| crystal | space group | functional | result |
|---|---|---|---|
| intermetallic Sr3MgGa2 | #123 | r2SCAN | bulk modulus 28 GPa |
| LaMg4Ru | Pmma | r2SCAN | elastic constant (C11) 50.4 GPa; elastic constant (C12) 39.9 GPa; elastic constant (C13) 34.2 GPa; elastic constant (C22) 63.7 GPa; elastic constant (C23) 35.3 GPa; elastic constant (C33) 72.7 GPa |